Compound  Space group  Case  Theory  Remark  me* [mₑ]  experiment
orthorhombic hafnium germanate  Cmmm  -  DFT-PBE  -  0.32  -
LiBS2  P3m1  -2% uniaxial strain along [0001]  DFT-PBEsol  doubtful: the k-points may have missed a band edge, or a crossing of bands  0.40  -
BiSb3Se6  -  two-dimensional structure  GLLB-SC  -  0.14  -
cubic K2CuAsCl6  Fm-3m  -  DFT-PBE  -  0.35  -
zinc-blende cadmium sulfide  -  -  DFT (LDA)  -  0.09  CdS (wurtzite, zincblende): electron mass 0.21 m_e (300 K)
MgPb3O4  P4mm  -  DFT (LDA)  -  0.37  -
ScGe2SbTe5  P3m1  -  DFT (LDA)  doubtful: the gap is so narrow that the bands may be inverted  0.20  -
Zn2SSe  P-4m2  -  DFT-PBEsol  -  0.13  -